Calculated properties

| Compound | Case | Theory | Attractive force drawing MoCl₂ back to the surface after 16.03 fs [eV/Å] | Attractive force drawing MoCl₂ back to the surface after 32.97 fs [eV/Å] | Attractive force drawing MoCl₂ back to the surface after 54.46 fs [eV/Å] | Attractive force drawing MoCl₂ back to the surface after 79.67 fs [eV/Å] | Attractive force drawing MoCl₂ back to the surface after 105.93 fs [eV/Å] | Attractive force drawing MoCl₂ back to the surface after 146.12 fs [eV/Å] |
|---|---|---|---|---|---|---|---|---|
| (110)-oriented molybdenum with 7.2 × 10¹⁴ chlorine atoms/cm² added to its bare surface | recoil ejection of MoCl2 from the surface, MoCl₂ incl. shared ligands, outward surface-normal recoil of 9.827 eV (one trajectory), 10 Mo-Mo and 4 Cl-Mo surface bonds, Mo 1.90 Å below the top atom, 0.84 nm² cell, 0 K | r²SCAN molecular dynamics | 4.21 | 4.79 | 2.74 | 2.18 | 2.02 | 1.34 |